crystal; symmetry; system; method; remark; result
Mo; Im-3m, #229; free-standing (111) slab, 0.73 nm thick,, 8 atomic layers thick, [1-21] transport direction, T = 300 K; PBEsol + non-self-consistent spin-orbit coupling on rescaled r2SCAN geometries; not checked against measurements; "ballistic Landauer conductance per width 6.98 G₀/nm; Sharvin conductance per unit cross section G_Sh/A 0.748 ×10¹⁵ S/m²; area-normalized ballistic conductance relative to bulk 0.591; ratio of electrical conductivity to that of the bulk for a common constant relaxation time 0.232"
Si0.5Ge0.5(100)-(2×1) with one H per dimer atom; -; etch step (*Ge)2(*SiH)GeF + HF(g) + H2O(g) → (*Ge)(*SiH)GeF2 + *GeH + H2O(g) (HF breaking the Ge-Ge back bond, with H2O as the proton's relay), 1.22 nm² slab cell; r2SCAN+rVV10; one random arrangement of the alloy; "equilibrium length of the newly formed Ge-F bond in the optimized product structure 1.74 angstrom; equilibrium length of the newly formed Ge-H bond in the optimized product structure 1.54 angstrom"
monoclinic HfO2; P2_1/c, #14; cobalt-on-hafnium substitution (Co_Hf), charge -1, spin 2, about C1 symmetry, nucleus: Hf with 7 O at 2.04 to 2.26 Å, 3.81 Å from the atom with the most spin; PBEsol on HSE06 geometries; "hardly checked against measurements for such a metal; the isotropic part lacks core polarization"; "isotropic hyperfine coupling constant of ¹⁷⁷Hf 7.22 MHz; ¹⁷⁷Hf anisotropic hyperfine parameter b (A∥ = a + 2b) 0.58 MHz"
CuAl; C2/m, #12; copper-site vacancy (V_Cu), β = 125°; r²SCAN; "this method missed its lab check on diffusion in compounds; the path runs obliquely to this direction"; "migration energy along the c axis 1.47 eV; defect formation energy plus migration barrier along the c axis, stoichiometric crystal at 300 °C 1.88 eV"
Si; -; sulfur–hydrogen defect pair (S_Si–H_i), charge +1, atom: S with 3 Si at 2.33 Å, part of the defect; r2SCAN ΔSCF; "such values missed their lab check, which had only other elements; one k-point can split like atoms by about 0.3 eV; less sure, as charge may have moved towards the hole"; "ΔE_B(S 2p) relative to S_Si (q = 0) 0.59 eV; core-hole screening contribution to the S 2p binding-energy shift with respect to substitutional S_Si with charge 0 0.35 eV"
α-quartz SiO2(0001) with 9.7 geminal silanols per nm², after replacing 0.7 OH per nm² by Cl; -; 1.44 nm² slab cell; rev-vdW-DF2//r2SCAN+rVV10; -; vacuum level offset between the modified and unmodified surfaces (modified minus unmodified), referenced to the bulk-like region of the slab -0.01 eV
nonpolar o-Hf0.5Zr0.5O2 (Pbcn) with a cation-site Sn fraction of 6.25% and uncompensated vacancies on 3.12% of the O sites; -; 0 GPa, Hf15Zr15Sn2O62 quasirandom supercell, single configuration; HSE06 on r2SCAN+rVV10 geometries; not checked against measurements; calculated band gap E_g (counting any defect levels) 2.52 eV
amorphous In-Ga-Zn oxide (In:Ga:Zn = 2:2:1); -; In atom (bonded to 5 O at 2.05 to 2.37 Å), defect-free, quenched sample 4; r²SCAN; "such values missed their lab check, which had only other elements; a learned potential made the glass; the sign means little, as η is near 1"; "¹¹⁵In quadrupole coupling C_Q (eQV_zz/h) -205 MHz; quadrupolar asymmetry parameter η_Q 0.98"
O atom elimination from HCO upon gas-phase electron capture to leave the CH⁻ anion; -; -; r2SCAN-D4//ωB97X-D3(BJ); not checked against measurements; E_th (thermochemical, 0 K) 6.99 eV
the reaction SiH3I* → SiH3* + I* on Si-terminated C54-TiSi2(111) precovered with 15.4 Si per nm²; -; 1.36 nm² cell; harmonic transition-state theory on rev-vdW-DF2; "this method missed its lab check on clean surfaces' barriers; the surface itself rearranges; the layer rearranges into a lower form than its reference; the layer is metastable"; log10 of the reverse rate constant in s⁻¹ at 300 °C, per site at unit coverages -4.5
BPSG with an atomic ratio B:P:Si = 3:2:14 (modeled as Si28B6P4O75); -; reaction P=O + H2O → P(OH)-OH of one molecule with one P=O bond, one reacting P=O bond (1.46 Å, chosen for a low TS), attacked P center bonded to 4 O in all, the bond's O to 1 P; r2SCAN on r2SCAN+rVV10 geometries; "not checked against measurements; the glass is a bond-switching model"; energy of the molecular precursor state relative to the gas-phase molecule plus the empty glass 0.00 eV
SiH3Cl/W(110), clean surface; -; associative (non-dissociative) adsorption at 0.88 nm⁻²; vdW-DF2; at best metastable, as a reacted form is lower in r2SCAN+rVV10; shortest bond from adsorbate Si to surface W 2.56 angstrom